clean tungsten (110) surface, reaction AlEt3 → AlEt2* + Et* (AlEt3 = triethylaluminium) at a full inhibitor layer of aniline (bound by aniline → C6H6N* + ½ H2; 2.7 per nm²), supercell area 1.48 nm², p<sub>gas</sub> = 10 Pa by transition-state theory on r2SCAN+rVV10 (remark: not checked against measurements; an unconfirmed saddle; the product can fall back, so it assumes a further step that takes 1 s; with estimated vibrations) => log10 of the net rate per site in s⁻¹, ignoring competing reactions (150 °C) -18.2, log10 of the net rate per site in s⁻¹, ignoring competing reactions (250 °C) -16.7, log10 of the net rate per site in s⁻¹, ignoring competing reactions (350 °C) -16.5